Simulation summary

Sn3RhCa3 in C2/m, No. 12 | r2SCAN+rVV10 | electronic DOS in a window of about ±0.4 eV centered on the Fermi energy 0.417 states/eV per atom
CuZr4N2 in P2_1/m, No. 11, hafnium atom occupying a zirconium lattice site (Hf_Zr) (16-fold site), 1 in 16 | DFT (r2SCAN) | electronic DOS in a window of about ±0.4 eV centered on the Fermi energy 0.459 states/eV per atom
ordered InAs0.4Sb0.6 in C2/m, No. 12 | r2SCAN-L | electronic DOS in a window of about ±0.4 eV centered on the Fermi energy 0.534 states/eV per atom
Pb3PdBa in Fmm2, No. 42 | DFT (r2SCAN) | electronic DOS in a window of about ±0.4 eV centered on the Fermi energy 0.376 states/eV per atom
ordered Hf0.5Ti0.5Ag in Cmm2, No. 35 | r2SCAN+SOC | electronic DOS in a window of about ±0.4 eV centered on the Fermi energy 0.537 states/eV per atom
AgPd2Sr5 in Fmmm, No. 69, neutral nitrogen interstitial defect (N_i), 32-atom cell | DFT-LDA | electronic DOS in a window of about ±0.4 eV centered on the Fermi energy 0.549 states/eV per atom
Ni2NbSi2 in I4/mmm, No. 139, copper atom occupying a nickel lattice site (Cu_Ni), 1 in 10 | vdW-DF-cx | electronic DOS in a window of about ±0.4 eV centered on the Fermi energy 0.509 states/eV per atom
Hf2Ge in I4/mcm, No. 140, titanium atom occupying a hafnium lattice site (Ti_Hf), 1 in 16 | rev-vdW-DF2 | electronic DOS in a window of about ±0.4 eV centered on the Fermi energy 0.467 states/eV per atom
Sn4BaSb2 in R-3m, No. 166, neutral vacant tin site (Va_Sn) (10-fold site), 28-atom cell | HSE03+SOC (remark: doubtful) | electronic DOS in a window of about ±0.4 eV centered on the Fermi energy 0.409 states/eV per atom
AlV3Nb2 in R-3m, No. 166, hafnium atom occupying a vanadium lattice site (Hf_V), 1 in 12 | DFT (r2SCAN) | electronic DOS in a window of about ±0.4 eV centered on the Fermi energy 0.987 states/eV per atom
Cd2GePbAs4 in Fmm2, No. 42 | DFT (PBEsol) | electronic DOS in a window of about ±0.4 eV centered on the Fermi energy 0.233 states/eV per atom
CoNb2Si2 in C2/m, No. 12, aluminum atom occupying a cobalt lattice site (Al_Co), 1 in 6 | DFT (PBEsol) | electronic DOS in a window of about ±0.4 eV centered on the Fermi energy 0.514 states/eV per atom
Sn2Pd5 in C2/c, No. 15, bismuth atom occupying a tin lattice site (Bi_Sn), 1 in 8 | DFT (r2SCAN) | electronic DOS in a window of about ±0.4 eV centered on the Fermi energy 0.381 states/eV per atom
Ni14VGe in P4/mmm, No. 123 | r2SCAN-L | electronic DOS in a window of about ±0.4 eV centered on the Fermi energy 1.222 states/eV per atom | spin polarization near E_F -45.19 % | maximum site-projected spin moment 0.671 μB
ZrSc6Se8 in I4/mmm, No. 139, neutral zirconium self-interstitial (Zr_i), 30-atom cell | SCAN | electronic DOS in a window of about ±0.4 eV centered on the Fermi energy 0.486 states/eV per atom
ordered SrAu2Ga1.5Al0.5 in C222, No. 21 | DFT (r2SCAN) | electronic DOS in a window of about ±0.4 eV centered on the Fermi energy 0.413 states/eV per atom
D019 Ir3W in P6_3/mmc, No. 194 | vdW-DF-cx | electronic DOS in a window of about ±0.4 eV centered on the Fermi energy 0.575 states/eV per atom
RhMg2Sr in R3m, No. 160, neutral vacant rhodium site (Va_Rh), 32-atom cell | hybrid DFT (HSE06) | electronic DOS in a window of about ±0.4 eV centered on the Fermi energy 0.428 states/eV per atom
PtNi3Al4 in I4/mmm, neutral Al vacancy (next to 6 Al, 6 Ni and 2 Pt), 32-atom cell | DFT (r2SCAN) | electronic DOS in a window of about ±0.4 eV centered on the Fermi energy 0.445 states/eV per atom
Ca2IrB in R3m | DFT (r2SCAN) | electronic DOS in a window of about ±0.4 eV centered on the Fermi energy 0.580 states/eV per atom
Al8C3N4 in R-3m, No. 166, bromine atom occupying a nitrogen lattice site (Br_N) (site 2 of 2), 25% Br | r2SCAN-L | electronic DOS in a window of about ±0.4 eV centered on the Fermi energy 0.118 states/eV per atom
Al5RhTi in P4/mmm, No. 123 | DFT (r2SCAN) | electronic DOS in a window of about ±0.4 eV centered on the Fermi energy 0.359 states/eV per atom
Ti3AgS6 in P-31c | DFT-LDA | electronic DOS in a window of about ±0.4 eV centered on the Fermi energy 0.466 states/eV per atom
WRbCl6 in R-3m, No. 166, vanadium atom occupying a tungsten lattice site, 1 in 4 | DFT (r2SCAN) (remark: doubtful: the cells may be in different spin or electronic states, so their differences needn't come from the stated change) | electronic DOS in a window of about ±0.4 eV centered on the Fermi energy 0.279 states/eV per atom
Pd4LaP2 in P4_2/mnm, No. 136, neutral antisite phosphorus on the palladium sublattice (P_Pd), 28-atom cell | DFT (r2SCAN) | electronic DOS in a window of about ±0.4 eV centered on the Fermi energy 0.476 states/eV per atom
AuPdLa2Mg4 in Amm2, No. 38, copper atom occupying a gold lattice site (Cu_Au), 1 in 4 | DFT (PBEsol) | electronic DOS in a window of about ±0.4 eV centered on the Fermi energy 0.615 states/eV per atom
Ni6TaHf in P-6m2, No. 187, aluminum atom occupying a nickel lattice site (Al_Ni) (site 1 of 2), 1 in 18 | DFT (r2SCAN) | electronic DOS in a window of about ±0.4 eV centered on the Fermi energy 0.538 states/eV per atom
ordered PdTe0.5Se1.5 in Pc, No. 7 | OFR2 | electronic DOS in a window of about ±0.4 eV centered on the Fermi energy 0.584 states/eV per atom
TaZr2TiSe8 in C2/m, No. 12 | HSE12s | electronic DOS in a window of about ±0.4 eV centered on the Fermi energy 0.278 states/eV per atom
Al2W3Ti3C4 in P3m1, No. 156, neutral vacant carbon site (Va_C) (site 4 of 4), 48-atom cell | DFT (r2SCAN) | electronic DOS in a window of about ±0.4 eV centered on the Fermi energy 0.477 states/eV per atom
La5Ge2Sb in Fmmm, No. 69 | r2SCAN+rVV10 | electronic DOS in a window of about ±0.4 eV centered on the Fermi energy 1.091 states/eV per atom
cubic Laves phase Cr2Nb, aluminum atom occupying a niobium lattice site (Al_Nb), 1 in 8 | hybrid DFT (HSE06) | electronic DOS in a window of about ±0.4 eV centered on the Fermi energy 0.516 states/eV per atom